r²SCAN+SOC gives YLuCu2C2 (space group Fmmm) a formation energy of -0.3 eV per atom.
DFT-r2SCAN gives a palladium-on-platinum substitution in cubic Pt2Al (space group Fm-3m) (site fraction 1/16) a substitution energy E_sub of 0.2 eV.
DFT (LDA) predicts that KNaSr2Br6 (space group R3) has a V/N of 33 Å³/atom.
PET-OMat-S (machine-learned potential) predicts that tetragonal MgSc2Co (space group P4/mmm) has a Hill-averaged shear modulus GH of 34.50 GPa, a VRH Young's modulus of 87.29 GPa, a stiffness matrix element C11 of 132.9 GPa, a stiffness matrix element C12 of 33.88 GPa, a stiffness matrix element C13 of 44.05 GPa and a stiffness matrix element C33 of 69.57 GPa.
DFT-HSE06 predicts that InGaP2 (space group Cm) has a formation energy of -0.4 eV per atom.
PBE0 gives wolframite-type InVO4 a theoretical largest Eg near the Fermi energy of 3.877 eV and a theoretical HOMO-LUMO energy gap ΔEHL of 3.877 eV.
vdW-DF2 predicts that an arsenic-on-phosphorus substitution in tetragonal Pd5ZnP (space group P4/mmm) (site fraction 1/4) (remark: doubtful: it includes the strain energy of another functional's geometry) has a substitution energy E_sub of 0.5 eV.
DFT (LDA) predicts that cubic AuInSn(110) surface (space group F-43m) (thickness t = 4.7 Å) has a theoretical band gap Eg of 0.0 eV.